Simulation summary

TASK on r2SCAN geometries gives Sb-site-doped GaSb (F-43m) with 5.5×10²⁰ C atoms per cm³ (3.12% of that sublattice) (periodically arranged neutral impurities, cell dimensions from r2SCAN+rVV10 for the undoped crystal, no spin-orbit interaction) (remark: not checked against measurements) a valence-band shift ΔE_v relative to the undoped crystal, aligned at the host cores of 0.013 eV, an unfolded weight at the valence band edge E_v of 96 % and a C contribution to the valence band maximum of 1.1 %.
rev-vdW-DF2//r2SCAN+rVV10 predicts that the removal of one surface atom as SiF4(g) on α-quartz SiO2(0001) carrying 9.7 F/nm², where 0.7 O/nm² were each replaced by 2 F (simulation cell with a 1.44 nm² cross-section parallel to the surface) (remark: not checked against measurements; an upper bound) has a ΔE_rem (minimum over sites found, any ligands supplied by the surface) of 2.48 eV.
PBE0-D3(BJ)/SMD//B3LYP-D4 predicts that Si–H oxidation in Si(SiH3)3–H (Si model cluster) by HO2⁻(aq) (extra explicit H2O: 4, etchant: 1 mol/L, reaction type: multistep oxidation) (remark: this method missed its lab check) has a complexation free energy at 25 °C (reactant complex minus separated reactants) of 33.9 kJ/mol, a G(TS1) − G(separated reactants) for Si–O formation at 25 °C of 43.7 kJ/mol, a ΔG of the adduct intermediate with respect to the separate reactants at 25 °C of 31.8 kJ/mol, a Gibbs free energy change from the free reactants to the second transition state (H–O bond forms as the Si–H and O–O bonds break) at 25 °C of 81.5 kJ/mol and a ΔG_PC relative to isolated reactants (T = 25 °C) of -400.8 kJ/mol.
PBEsol ΔSCF on r2SCAN geometries predicts that W replacing Ga (W_Ga) in zinc-blende GaAs [F-43m] (charge -1, atom: Ga with 4 As at 2.45 to 2.46 Å, 4.0 Å from the defect) (remark: such values missed their lab check, which had only other elements; one k-point can split like atoms by about 0.3 eV) has a Ga 2p BE shift vs. pristine crystal of -0.43 eV.
B3LYP-D4/C-PCM with no outer waters predicts that aqueous [Sn(C2O4)2]²⁻ (distorted seesaw, singlet, ligand bound by 4 carboxyl O; ligand, in any protonation state: oxalate) has a zero-point energy of 134.2 kJ/mol and a CN(Sn) of 4.
HISS predicts that an oxygen divacancy (v_O–v_O) in monoclinic HfO2 (first O site 4-coordinate by Hf, mean 2.20 Å, second O site 3-coordinate by Hf, mean 2.08 Å, spin-only moments 0 μB (charge +2) and 1 μB (charge +1), charge +2 in a higher-lying local minimum) (remark: the pair isn't bound at some charges; the host also self-traps holes; such values missed their lab check) has a vertical emission energy for recombination of a valence band hole with the defect in charge state +1 of 3.35 eV and a vertical photoionization energy for hole emission from charge state +2 of 5.11 eV.
ωB97M-V/SMD//B3LYP-D4 predicts that the aqueous scission of the silicon–oxygen bond in Si(OH)3-OSi(OSiH3)3 (a molecular model for SiO2) by HF in the presence of H3O⁺ (associative reaction path, 1 M etchant as a preformed complex, 3 added explicit waters) (remark: this method missed its lab check) has a complexation free energy at 25 °C (reactant complex minus separated reactants) of 30.6 kJ/mol, a Gibbs free energy difference ΔG at 25 °C of transition state 1 (Si-F formation accompanied by H transfer) with respect to the sum of the isolated reactants of 62.3 kJ/mol, a ΔG of the first intermediate (adduct) vs. separated reactants at 25 °C of 34.3 kJ/mol, a relative Gibbs energy of the adduct INT2 (25 °C, separated reactants as zero) of 33.4 kJ/mol, a Gibbs energy ΔG of the Si–O bond-breaking transition state TS3 at 25 °C referenced to infinitely separated reactants of 36.3 kJ/mol and a ΔG_PC relative to isolated reactants (T = 25 °C) of 30.0 kJ/mol.
optB86b-vdW on r2SCAN geometries predicts that Ir replacing N (Ir_N) in Ti2N [P4_2/mnm] (rich limits from the elemental reference phases or the onset of spontaneous vacancy formation, neglecting secondary compound phases) (remark: not checked against measurements) has a solution energy of Ir under Ti-rich conditions, relative to bulk Ir of 2.58 eV and a solution energy of Ir under N-rich conditions, relative to bulk Ir of 6.93 eV.